Compound  Case  Theory  Remark  Result
the aqueous cleavage of the Si-N bond of Si(OH)3-NHSiH3 (a cluster model of silicon nitride) by HO2⁻ (keeping its O-O bond)  3 further explicit waters, etchant at 1 mol/L, associative path  ωB97M-V/SMD//B3LYP-D4  this method missed its lab check; the change with temperature is unreliable; ωB97M-V's Si-N barriers are far below those from measured etch rates  largest free energy barrier at 80 °C measured from the reactants or any preceding minimum 53.9 kJ/mol; common logarithm of the transition-state theory (TST) rate per bond per second in 1 molar etchant at 80 °C 4.9
hydrolytic cleavage of the Si–H bond in Si(SiH3)F2-H (a cluster representing silicon) in liquid water  3 further explicit waters, in pure water, associative path  ωB97M-V/SMD//B3LYP-D4  this method missed its lab check; the change with temperature is unreliable  largest free energy barrier at 80 °C measured from the reactants or any preceding minimum 73.1 kJ/mol; log10(k_Eyring/s⁻¹) per bond at 80 °C in pure water 2.1; largest free energy barrier at 160 °C measured from the reactants or any preceding minimum 85.7 kJ/mol; log10(k_Eyring/s⁻¹) per bond at 160 °C in pure water 2.6
the aqueous cleavage of the Hf-O bond of Hf(OH)3-OZr(OH)3 (a cluster model of doped or mixed HfO2) by F⁻  3 further explicit waters, etchant at 1 mol/L, a path on which the metal first binds the new group  ωB97M-V/SMD//B3LYP-D4  this method missed its lab check; the change with temperature is unreliable; the metal has fewer neighbors than in many solids, so may react far more easily than its film; the metal may hold too few waters; ωB97M-V's barriers on metals are below measured ones; forms with a further bridge, which can be much lower, were left out  largest free energy barrier at 80 °C measured from the reactants or any preceding minimum 62.3 kJ/mol; common logarithm of the transition-state theory (TST) rate per bond per second in 1 molar etchant at 80 °C 3.6
H3O⁺-assisted cleavage of the Si–O bond by H3PO4 in water for the SiF3-OSiH3 cluster model of SiO2  3 further explicit waters, etchant at 1 mol/L, its parts already together, associative path  ωB97M-V/SMD//B3LYP-D4  this method missed its lab check; the change with temperature is unreliable; rough, as its top isn't a saddle  largest free energy barrier at 80 °C measured from the reactants or any preceding minimum 61.5 kJ/mol; log10 of the per-bond transition state theory rate in s⁻¹ at 80 °C with 1 M preformed etchant complex 3.8; largest free energy barrier at 160 °C measured from the reactants or any preceding minimum 76.2 kJ/mol; log10 of the per-bond transition state theory rate in s⁻¹ at 160 °C with 1 M preformed etchant complex 3.8